Computed values

According to r2SCAN meta-GGA, Mg2ThSi2 [P-3m1] has a crystallographic density Dx of 4.71 g/cm³, an energy above the convex hull of competing phases of 27 meV per atom and a cohesion energy of 4.17 eV/atom.

At the r2SCAN meta-GGA level, ordered SnTe0.5Se0.5 [R-3m] shows a crystallographic density Dx of 6.21 g/cm³, an energy above the convex hull of competing phases of 32 meV per atom, a cohesion energy of 3.16 eV/atom and a total density of states (TDOS) at EF of 0.00 per eV per atom.

According to r2SCAN meta-GGA, SnHfO4 [Cmmm] has a crystallographic density Dx of 8.09 g/cm³, an energy above the convex hull of competing phases of 28 meV per atom and a cohesion energy of 6.30 eV/atom.

According to r2SCAN+rVV10, Ruddlesden-Popper Zr2Ba3S7 [I4/mmm] has a crystallographic density Dx of 4.26 g/cm³, an energy above the convex hull of competing phases of 7 meV per atom and a cohesion energy of 5.55 eV/atom.

According to r2SCAN+rVV10, CdRb2GeTe4 [I-42m] has a crystallographic density Dx of 5.17 g/cm³, an energy above the convex hull of competing phases of -28 meV per atom and a cohesion energy of 2.87 eV/atom.

According to r2SCAN meta-GGA, HfVGe [I4/mmm] has a crystallographic density Dx of 10.06 g/cm³, an energy above the convex hull of competing phases of -71 meV per atom, a cohesion energy of 5.66 eV/atom and a total density of states (TDOS) at EF of 0.33 per eV per atom.

At the r2SCAN meta-GGA level, TiCrTe4 [C2/m] shows a crystallographic density Dx of 6.05 g/cm³, an energy above the convex hull of competing phases of 16 meV per atom, a cohesion energy of 3.46 eV/atom and a total density of states (TDOS) at EF of 0.36 per eV per atom.

According to r2SCAN meta-GGA, Zn2HgSe3 [Cc] has a crystallographic density Dx of 6.37 g/cm³, an energy above the convex hull of competing phases of 11 meV per atom and a cohesion energy of 2.47 eV/atom.

At the r2SCAN meta-GGA level, MgAl2SiN4 [Pmn21] shows a crystallographic density Dx of 3.21 g/cm³, an energy above the convex hull of competing phases of 4 meV per atom and a cohesion energy of 5.59 eV/atom.

According to r2SCAN meta-GGA, Cu4Pd3Mn [R-3m] has a crystallographic density Dx of 9.82 g/cm³, an energy above the convex hull of competing phases of 62 meV per atom, a cohesion energy of 4.06 eV/atom and a total density of states (TDOS) at EF of 0.25 per eV per atom.

At the r2SCAN meta-GGA level, ordered Hf0.5Zr0.5O2 [P21] shows a crystallographic density Dx of 8.20 g/cm³, an energy above the convex hull of competing phases of 19 meV per atom and a cohesion energy of 7.66 eV/atom.

At the r2SCAN meta-GGA level, Nd3Th8 [R-3m] shows a crystallographic density Dx of 10.57 g/cm³, an energy above the convex hull of competing phases of 27 meV per atom and a total density of states (TDOS) at EF of 1.32 per eV per atom.

According to r2SCAN meta-GGA, Mo4Lu2O15 [P21/c] has a crystallographic density Dx of 5.00 g/cm³, an energy above the convex hull of competing phases of -2 meV per atom and a cohesion energy of 6.10 eV/atom.

Measurements on AlNaH4 (I41/a) find a density of 1.28 g/cm³ (tetragonal). According to r2SCAN+rVV10, α-AlNaH4 has a crystallographic density Dx of 1.36 g/cm³, an energy above the convex hull of competing phases of -9 meV per atom and a cohesion energy of 2.59 eV/atom.

According to r2SCAN+rVV10, Suzuki-type MgLi6Br8 [Fm-3m] has a crystallographic density Dx of 3.63 g/cm³, an energy above the convex hull of competing phases of 0 meV per atom and a cohesion energy of 3.29 eV/atom.

According to vdW-DF-cx, In7Te [Cmmm] has a crystallographic density Dx of 6.88 g/cm³, an energy above the convex hull of competing phases of 69 meV per atom and a total density of states (TDOS) at EF of 0.47 per eV per atom.